Computed values

| Crystal | Symmetry | Functional | Colour CIELAB (L*) | Colour CIELAB (a*) | Colour CIELAB (b*) | Colour CIELAB (C*) |
|---|---|---|---|---|---|---|
| GaIrRhY₂ | Imm2 | DFT (r2SCAN) | 72 | 6 | -1 | 7 |
| Ga₂Zn₈Pt | C2/m | DFT (r2SCAN) | 89 | 0.00 | -1 | 1 |
| Sn₂ZnAuSr | I4̄m2 | DFT (r2SCAN) | 80 | -4 | -1 | 5 |
| AuTiHfN | Cmcm | DFT (r2SCAN) | 77 | 2 | 2 | 3 |
| Zn₃AuCa₄ | Pmm2 | DFT (r2SCAN) | 86 | 4 | 8 | 9 |
| Sr2Pt7Al12 | P-6 | DFT (r2SCAN) | 78 | 1 | 8 | 8 |
| CaInGaSn | Pmmm | DFT (r2SCAN) | 90 | 1 | 1 | 1 |
| Mo₆BaTe₆ | P6̄ | r2SCAN+rVV10 | 71 | 1 | -4 | 4 |
| ZnAu₃Mg | P2₁/m | DFT (r2SCAN) | 91 | -1 | 10 | 10 |
| ZnPt₂Ba₂ | Fdd2 | DFT (r2SCAN) | 71 | 4 | 4 | 6 |
| TiBaTe₃ | C222₁ | r2SCAN+rVV10 | 65 | -1 | 0.00 | 1 |
| RhOsLa₄Cl₂ | P2/m | r2SCAN+rVV10 | 66 | 0.00 | -3 | 3 |
| YZn3Ga2 | Immm | DFT (r2SCAN) | 84 | 0.00 | 0.00 | 0.00 |
| Ag₂SrBa | Fm3̄m | DFT (r2SCAN) | 66 | 3 | -18 | 19 |
| NaV2Br6 | C2/m | r2SCAN+U+rVV10 | 41 | -1 | -2 | 2 |
| Ag₂MgCa | R3̄m | DFT (r2SCAN) | 92 | -3 | 6 | 7 |
| Ga₄AuCu₃Y₂ | P4̄m2 | DFT (r2SCAN) | 78 | 8 | 7 | 11 |
| Sn₂Ni₃ | R3̄m | DFT (r2SCAN) | 78 | 3 | 13 | 14 |
| In₄Pd₂MgBa | Amm2 | DFT (r2SCAN) | 82 | 0.00 | 3 | 3 |
| In₇Cu₂Ca₃ | R3̄m | DFT (r2SCAN) | 84 | 1 | 2 | 2 |
| La₆Si₂Te₃S | C2/m | r2SCAN+rVV10 | 61 | -1 | -3 | 3 |
| AlGa₅Ti₆ | C2/m | DFT (r2SCAN) | 74 | 1 | 1 | 1 |
| Zn₃CuCa₂ | Fmmm | DFT (r2SCAN) | 86 | 1 | -3 | 4 |
| Ir₅Hf₄Mg | P4/mmm | DFT (r2SCAN) | 71 | 8 | 5 | 9 |